{"compound": "gaseous InCl3(AsH3)", "system": "name: (arsine)trichloroindium", "method": "ωB97M-V//ωB97X-D3(BJ)", "remark": "DFT may falsely share the charge between the ion's pieces", "energy change of the cation on relaxation from the neutral geometry (cation consists of weakly bound fragments) [eV]": -1.41}
{"compound": "gaseous V(O)Me2", "system": "name: dimethyloxovanadium", "method": "ωB97M-V//ωB97X-D3(BJ)", "positive-ion energy change on relaxing from the neutral's geometry [eV]": -0.44, "ΔE_relax (anion, neutral geometry → anion geometry) [eV]": -0.69}
{"compound": "gaseous CuFCl", "system": "name: chlorofluorocopper", "method": "ωB97M-V//ωB97X-D3(BJ)", "remark": "a ground state's spin is unsure", "positive-ion energy change on relaxing from the neutral's geometry [eV]": -0.10}
{"compound": "gaseous LaCl2(SMe)", "system": "name: dichloro(methanethiolato)lanthanum", "method": "ωB97M-V//ωB97X-D3(BJ)", "cation energy change on optimisation from the neutral molecule's geometry (cation isomerises) [eV]": -0.86, "ΔE_relax (anion, neutral geometry → anion geometry) [eV]": -0.10}
{"compound": "gaseous BeS", "system": "name: beryllium monosulfide", "method": "ωB97M-V//ωB97X-D3(BJ)", "positive-ion energy change on relaxing from the neutral's geometry [eV]": -0.13, "ΔE_relax (anion, neutral geometry → anion geometry) [eV]": -0.06}
{"compound": "gaseous BCl(PH3)", "system": "name: chloro(phosphine)boron", "method": "ωB97M-V//ωB97X-D3(BJ)", "remark": "a ground state's spin is unsure; the neutral has a lower form", "positive-ion energy change on relaxing from the neutral's geometry [eV]": -2.10}
{"compound": "gaseous WSCl2", "system": "name: dichlorosulfidotungsten", "method": "ωB97M-V//ωB97X-D3(BJ)", "remark": "a ground state's spin is unsure", "positive-ion energy change on relaxing from the neutral's geometry [eV]": -0.27, "ΔE_relax (anion, neutral geometry → anion geometry) [eV]": -0.04}
{"compound": "gaseous Te(NH2)(NEtMe)", "system": "name: amido(ethylmethylamido)tellurium", "method": "ωB97M-V//ωB97X-D3(BJ)", "remark": "the ion is at best metastable", "positive-ion energy change on relaxing from the neutral's geometry [eV]": -0.88}
{"compound": "gaseous Ir(C4H6)", "system": "name: (butadiene)iridium", "method": "ωB97M-V//ωB97X-D3(BJ)", "positive-ion energy change on relaxing from the neutral's geometry [eV]": -0.25, "ΔE_relax (anion, neutral geometry → anion geometry) [eV]": -0.55}
{"compound": "gaseous AsH3", "system": "name: arsine", "method": "ωB97M-V//ωB97X-D3(BJ)", "positive-ion energy change on relaxing from the neutral's geometry [eV]": -0.69}
{"compound": "gaseous SiHCl2I", "system": "name: dichloroiodosilane", "method": "ωB97M-V//ωB97X-D3(BJ)", "positive-ion energy change on relaxing from the neutral's geometry [eV]": -0.37}
{"compound": "gaseous InH(NEtMe)", "system": "name: (ethylmethylamido)hydridoindium", "method": "ωB97M-V//ωB97X-D3(BJ)", "positive-ion energy change on relaxing from the neutral's geometry [eV]": -1.30, "ΔE_relax (anion, neutral geometry → anion geometry) [eV]": -0.50}
{"compound": "gaseous As(OMe)", "system": "name: methoxoarsenic", "method": "ωB97M-V//ωB97X-D3(BJ)", "positive-ion energy change on relaxing from the neutral's geometry [eV]": -0.27, "ΔE_relax (anion, neutral geometry → anion geometry) [eV]": -0.10}
{"compound": "gaseous AsBr2", "system": "name: arsenic dibromide", "method": "ωB97M-V//ωB97X-D3(BJ)", "positive-ion energy change on relaxing from the neutral's geometry [eV]": -0.14}
{"compound": "gaseous CH2(SiCl3)2", "system": "name: bis(trichlorosilyl)methane", "method": "ωB97M-V//ωB97X-D3(BJ)", "positive-ion energy change on relaxing from the neutral's geometry [eV]": -0.78}
{"compound": "gaseous BOCl", "system": "name: chlorooxoboron", "method": "ωB97M-V//ωB97X-D3(BJ)", "positive-ion energy change on relaxing from the neutral's geometry [eV]": -0.32}
{"compound": "gaseous i-C4H10", "system": "name: isobutane", "method": "ωB97M-V//ωB97X-D3(BJ)", "positive-ion energy change on relaxing from the neutral's geometry [eV]": -0.97}
{"compound": "gaseous NbF3", "system": "name: niobium trifluoride", "method": "ωB97M-V//ωB97X-D3(BJ)", "remark": "a ground state's spin is unsure", "positive-ion energy change on relaxing from the neutral's geometry [eV]": -0.46, "ΔE_relax (anion, neutral geometry → anion geometry) [eV]": -0.06}
{"compound": "gaseous Sb(OMe)2", "system": "name: dimethoxoantimony", "method": "ωB97M-V//ωB97X-D3(BJ)", "positive-ion energy change on relaxing from the neutral's geometry [eV]": -0.66, "ΔE_relax (anion, neutral geometry → anion geometry) [eV]": -0.22}
{"compound": "gaseous MoCp2", "system": "name: bis(cyclopentadienyl)molybdenum", "method": "ωB97M-V//ωB97X-D3(BJ)", "positive-ion energy change on relaxing from the neutral's geometry [eV]": -0.14, "ΔE_relax (anion, neutral geometry → anion geometry) [eV]": -0.07}
{"compound": "gaseous SiMe(OMe)3", "system": "name: trimethoxy(methyl)silane", "method": "ωB97M-V//ωB97X-D3(BJ)", "positive-ion energy change on relaxing from the neutral's geometry [eV]": -0.72}
{"compound": "gaseous Mo(C4H6)(CO)2", "system": "name: (butadiene)dicarbonylmolybdenum", "method": "ωB97M-V//ωB97X-D3(BJ)", "remark": "a ground state's spin is unsure", "positive-ion energy change on relaxing from the neutral's geometry [eV]": -0.31}
{"compound": "gaseous CO(OH)2", "system": "name: carbonic acid", "method": "ωB97M-V//ωB97X-D3(BJ)", "positive-ion energy change on relaxing from the neutral's geometry [eV]": -0.47}
{"compound": "gaseous ReO(OMe)", "system": "name: methoxooxorhenium", "method": "ωB97M-V//ωB97X-D3(BJ)", "positive-ion energy change on relaxing from the neutral's geometry [eV]": -0.09, "ΔE_relax (anion, neutral geometry → anion geometry) [eV]": -0.20}